DFT results

Within PET-OMat-S (machine-learned potential), TiSi<sub>4</sub>C<sub>5</sub> in R3m, no. 160 (remark: without LO-TO splitting) is found to have a top optical phonon of 876 cm⁻¹.

ordered W<sub>0.5</sub>Mo<sub>0.5</sub>SeTe in Cm, no. 8 (+1.2% axial strain in the [010] direction) was studied in rev-vdW-DF2, where its theoretical band gap equals 0.7 eV.